First-principles data

orthorhombic CsRbO₂ (C222₁, No. 20), 75% unlike-species pairs, C2 ordering by GGA-PBEsol -> energy relative to the C2/c order 0.689 meV/atom
monoclinic LuInCl₆ (C2, No. 5) by PET-MAD-S 1.6+D3(BJ) (machine-learned potential) -> energy relative to the C2/c order 1.707 meV/atom
monoclinic SbTeSe₄ (C2/m, No. 12), ordered variant in R-3m by LDA (remark: doubtful: it includes the strain energy of another functional's geometry) -> energy relative to the C2/c order 4.161 meV/atom